Computed values

crystal  system  theory  remark  E_seg,min (from a bulk Cu substitutional site, negative if bound) [eV]
Bi at a Σ = 13 (320)[001] symmetric tilt GB in face-centred cubic Cu  one solute per 0.69 nm² of boundary area  RPBE  the same calculation in r2SCAN missed its lab check  -1.26